Calculated properties

Ag2 S1 Si1 Te2 (Cmc2<sub>1</sub>); MS-B86bl (remark: doubtful: it includes the strain energy of another functional's geometry); E<sub>f</sub> -0.09 eV/atom
Co2 Hf1 In2 Pd2 Ti1 (P4mm), m/n superlattice, m = 1, n = 1; DFT-r2SCAN (remark: doubtful: it includes the strain energy of another functional's geometry); E<sub>f</sub> -0.48 eV/atom
As1 Ni2 Se2, sheet, 180°-twisted bilayer, Se-on-As stacking; vdW-DF; WF 5.30 eV
Hf2 Se3 Te3 Ti2 (Pm), m/n superlattice, m = 1, n = 1; SevenNet-l3i5 (machine-learned potential); B<sub>0</sub> 40 GPa